First-principles data

## Bi2MgTe4 (R-3m), electrons
r²SCAN + spin-orbit coupling results
remark: The undoped crystal's own electrons and holes change the coefficient by 10 μV/K or more up to 10¹⁹ per cm³ at 600 K and up to 10¹⁹ at 900 K, and the second set's often at heavier doping and lower temperature too. Those values hang on the gap, and on giving electrons and holes the same relaxation time. r2SCAN usually makes a gap too narrow. HSE06 gives these bands a gap of 0.32 eV
S at carrier concentration 1e+18 cm⁻³ and T = 300 K: -320 μV/K
S at carrier concentration 1e+19 cm⁻³ and T = 300 K: -154 μV/K
S at carrier concentration 1e+20 cm⁻³ and T = 300 K: -48 μV/K

## Li4SrP2 (R-3m, rhombohedral), T = 300 K
DFT-r2SCAN results
ω at 50% κ_ph accumulation: 60 cm-1
ω at 90% κ_ph accumulation: 211 cm-1

## Mg2(BO3)F (Pnma, orthorhombic)
DFT-r2SCAN results
dominant Raman mode frequency: 981 cm-1
percent of the area under the Raman spectrum due to the strongest band: 44
scattering efficiency of the strongest Raman-active phonon: 10 ×10⁻⁹ per cm per sr
spectrally integrated Raman efficiency (all bands): 23 ×10⁻⁹ per cm per sr
average high-frequency dielectric constant ε_∞: 2.53

## Ir2B3 (P6_3/mmc, hexagonal)
PBEsol + spin-orbit coupling results
(1/ρ)(dρ/dT) at 300 K: 0.36 % per K
electrical resistivity at 77 K: 11 uOhm cm
8 nm wire resistivity at 300 K along the best of three axes: 46 uOhm cm
300 K current-weighted mean free path of conduction electrons: 3.1 nm
Drude scattering time τ at 300 K: 5.5 fs
κ_e (Wiedemann–Franz, 300 K): 13 W/m-K

## ordered SnTe0.25S0.75 (Pm, monoclinic), conduction electrons
HSE06 + spin-orbit coupling results
S at carrier concentration 1e+18 cm⁻³ and T = 600 K: -568 μV/K
S at carrier concentration 1e+19 cm⁻³ and T = 600 K: -389 μV/K
S at carrier concentration 1e+20 cm⁻³ and T = 600 K: -204 μV/K
S at carrier concentration 1e+21 cm⁻³ and T = 600 K: -86 μV/K

## Ba2ZrSnO6 (Fm-3m, cubic), T = 600 K
DFT-r2SCAN results
third-order force as a percentage of the second-order force for classical thermal displacements: 20
4ph percentage of the scattering rate of heat-carrying modes: 20
percent of lattice heat conduction due to interband phonon tunneling: 12

## GdGaGe2O7 (P2_1/c, monoclinic), T = 600 K
DFT-r2SCAN results
lattice thermal conductivity (k_L): 2.5 W/m-K
phonon thermal conductivity of the isotopically pure crystal: 2.5 W/m-K
κ_lat (grain size 100 nm): 2.1 W/m-K
lattice thermal diffusivity (D_lat): 0.80 mm²/s
heat capacity at constant volume (C_v): 3.10 MJ/(m³ K)
anharmonic phonon line width in % of frequency (heat-capacity-weighted average): 3.8

## Y3AlO6 (R-3, rhombohedral), T = 300 K
DFT-r2SCAN results
ω at 50% κ_ph accumulation: 72 cm-1
ω at 90% κ_ph accumulation: 174 cm-1

## Ba2LaO3 (Immm)
DFT-r2SCAN results
mean force-constant self-term for Ba: 95 N/m
mean force-constant self-term for La: 126 N/m
mean force-constant self-term for O: 64 N/m

## CdI2-type cobalt diiodide
r²SCAN+U+rVV10 results
d_NN(Co–I): 2.81 angstrom

## Sc3S4 (C2/m)
DFT-r2SCAN results
square root of the a-axis mean-square displacement of Sc at 298 K: 0.085 angstrom
√⟨u_b²⟩ of Sc at 298 K: 0.082 angstrom
rms displacement of Sc along c at 298 K: 0.082 angstrom
square root of the a-axis mean-square displacement of S at 298 K: 0.081 angstrom
√⟨u_b²⟩ of S at 298 K: 0.080 angstrom
rms displacement of S along c at 298 K: 0.081 angstrom

## MgSiO3 post-perovskite (Cmcm), at 300 K
DFT-r2SCAN results
lattice thermal conductivity (k_L): 17 W/m-K
phonon thermal conductivity of the isotopically pure crystal: 17 W/m-K
κ_lat (grain size 100 nm): 13 W/m-K
lattice thermal diffusivity (D_lat): 5.0 mm²/s
heat capacity at constant volume (C_v): 3.28 MJ/(m³ K)
anharmonic phonon line width in % of frequency (heat-capacity-weighted average): 1.7
observed: MgSiO3 (enstatite, Pbca): thermal conductivity 4.5 W/(m K) (298 K, average of literature measurements, mostly 20-35 C)

## Sr2(O2)F2 (C2/m, monoclinic), valence-band holes
r²SCAN + spin-orbit coupling results
S at carrier concentration 1e+18 cm⁻³ and T = 300 K: 663 μV/K
S at carrier concentration 1e+19 cm⁻³ and T = 300 K: 464 μV/K
S at carrier concentration 1e+20 cm⁻³ and T = 300 K: 266 μV/K
S at carrier concentration 1e+21 cm⁻³ and T = 300 K: 80 μV/K

## SrErCuS3 (Cmcm), electrons
r²SCAN + spin-orbit coupling results
S at carrier concentration 1e+18 cm⁻³ and T = 900 K: -588 μV/K
S at carrier concentration 1e+19 cm⁻³ and T = 900 K: -390 μV/K
S at carrier concentration 1e+20 cm⁻³ and T = 900 K: -201 μV/K
S at carrier concentration 1e+21 cm⁻³ and T = 900 K: -64 μV/K

## LiGa(NH2)4 (P21)
r²SCAN+rVV10 results
phonon free energy F_ph(50 K): 209 meV per atom
phonon free energy F_ph(100 K): 207 meV per atom
phonon free energy F_ph(200 K): 201 meV per atom
phonon free energy F_ph(298 K): 190 meV per atom
phonon free energy F_ph(600 K): 133 meV per atom
phonon free energy F_ph(1000 K): 17 meV per atom

## La3SbS6 (Cmc2_1, orthorhombic), conduction electrons
HSE06 + spin-orbit coupling results
S at carrier concentration 1e+18 cm⁻³ and T = 900 K: -702 μV/K
S at carrier concentration 1e+19 cm⁻³ and T = 900 K: -504 μV/K
S at carrier concentration 1e+20 cm⁻³ and T = 900 K: -306 μV/K
S at carrier concentration 1e+21 cm⁻³ and T = 900 K: -116 μV/K